(112̄0) In₅N₂As₃ surface (space group R3m), 4.0 Å thick layer | GGA-PBEsol | electron affinity 3.9 eV
1T-tin(IV) selenide (space group P3̄m1), nanosheet, 5 ML | PBE+D3(BJ) | electron affinity 5.3 eV; vs experiment: SnSe2 (P-3m1): electron affinity = 5.18 eV (n-type)
Fe₂Co, thin film exposing the (010) face, ~8 Å slab cut parallel to {110} of the cubic parent structure, with Cu occupying the outermost Fe sites | r2SCAN meta-GGA | electronic density of states near the Fermi level (within about 0.2 eV) 0.604 states/eV per atom | spin polarization near the Fermi level -55.79 % | largest atomic spin magnetic moment 2.813 μB
AuCuIn8 (space group C222), (010) surface, 6.0 Å film | GGA-PBEsol (remark: doubtful) | electronic density of states near the Fermi level (within about 0.2 eV) 0.442 states/eV per atom
ordered PbZr₀.₅Ti₀.₅O₃ (space group P4mm), neutral oxygen vacancy (V_O) (next to 1 Zr), 30-atom host supercell | GGA-PBE | maximum host-atom displacement 0.589 angstrom
InAlO₃ (space group C2/m) | GGA-PBEsol | Debye temperature from elastic wave velocities 515.2 K
Mg₃Ag₁₃ (space group P4mm), indium at the silver position (In_Ag) (site 8 of 9), substitution level 1/26 | GGA-PBEsol | lattice parameter along the a axis 4.065 angstrom | lattice parameter c 16.48 angstrom | average nearest-neighbor distance at the 12-coordinate dopant site 2.936 angstrom | ΔV_atom/V_atom 1.049 %
(010) ordered Ga₁.₅Al₀.₅S₃ surface (space group Cm), 5.5 Å thick layer | GGA-PBE (remark: doubtful: the cells may differ in a second way, such as a distortion that only some of them made, so their differences needn't come from the stated change) | valence band maximum below the vacuum level 5.9 eV
OsRu3B8 (space group Amm2), Fe substituting for Ru (site 2 of 2), 1 in 9 | r2SCAN meta-GGA (remark: doubtful: it includes the strain energy of another functional's geometry) | ΔE_sub 0.8 eV
(010) iron tetraboride surface (space group Pnnm), 5.3 Å thick layer | GGA-PBEsol | work function φ 5.9 eV
zinc metastannate (space group C2/m) | GGA-PBE | shear modulus (VRH average) 45.74 GPa | Hill Young's modulus EH 121.5 GPa
romarchite (stannous oxide), nanosheet, 2 ML | r2SCAN+rVV10 | valence band maximum below the vacuum level 4.7 eV; vs experiment: SnO (P4/nmm): ionisation energy = 4.65 eV (film, p-type, measured in air, photoelectron spectroscopy in air)
ordered Hf₀.₅Zr₀.₅SSe (space group P3m1), chlorine at the sulfur position (Cl_S) (next to 3 Hf), 1-in-8 doping, with +1% equibiaxial strain parallel to (0001) | PBE+D3(BJ) (remark: doubtful) | net spin magnetic moment per cell 0.466 μB | largest atomic spin magnetic moment 0.081 μB
Mn6Ni16P7 (space group Fm-3m), Cl substituting for P (site 1 of 2), 1 in 7 | SevenNet-0 (machine-learned potential) | ΔE_sub 5.1 eV
ordered CuIn₀.₅Ga₀.₅Se₂ (space group I4̄), tin at the gallium position (Sn_Ga), substitution level 1/4 | PET-MAD-S 1.6+D3(BJ) (machine-learned potential) | ΔE_sub 1.3 eV
TiGeO₄ (space group Cmmm), neutral germanium-on-titanium antisite defect (Ge_Ti), 24-atom host supercell | GGA-PBEsol | average nearest-neighbor outward relaxation at the defect site -0.031 angstrom | maximum host-atom displacement 0.042 angstrom